## InAl7N8 (Cm), Zn in an interstitial position (Zn_i), an ordered alloy
HSE results
shortest Zn–N bond length, q = +2: 1.91 Å
shortest Zn–N bond length, q = 0: 1.87 Å

## α-Si3N4 (P31c), Zn on Si's site, on the 6c site with 4 N neighbours at a mean 1.73 Å
HSE results
remark: this charge state isn't settled
shortest Zn–N bond length, q = -4: 1.91 Å
distance of the Zn atom from the lattice site, charge -4: 0.05 Å

## orthorhombic tantalum(V) nitride, Zn substituting for Ta (ZnTa), on the 8f site with 6 N neighbours at a mean 2.09 Å
DD-RSH-CAM results
remark: this charge state isn't settled
shortest Zn–N bond length, q = +1: 1.97 Å
distance of the Zn atom from the lattice site, charge +1: 0.26 Å
shortest Zn–N bond length, q = 0: 1.98 Å
distance of the Zn atom from the lattice site, charge 0: 0.23 Å
shortest Zn–N bond length, q = -3: 1.98 Å
distance of the Zn atom from the lattice site, charge -3: 0.10 Å

## GaAl7N8 (Cm), Zn substituting for Ga (ZnGa), an ordered alloy
HSE results
shortest Zn–N bond length, q = +1: 1.91 Å
distance of the Zn atom from the lattice site, charge +1: 0.11 Å
shortest Zn–N bond length, q = 0: 1.97 Å
distance of the Zn atom from the lattice site, charge 0: 0.10 Å
shortest Zn–N bond length, q = -1: 2.02 Å
distance of the Zn atom from the lattice site, charge -1: 0.01 Å